[r2SCAN+rVV10] free-standing HfO2 slab (parent phase: monoclinic P21/c, orientation: (111), cation layers: 5), 4 × (O → 2 F) per face per cell, cell area 49 Å² (remark: not checked against measurements): surface stress fxx (x along the 7.26 Å cell edge, tensile > 0) = -0.19 N/m, surface stress ⊥ 7.26 Å cell edge (+ tensile, − compressive) = 1.69 N/m, magnitude of the surface shear stress along the 7.26 Å cell edge = 0.93 N/m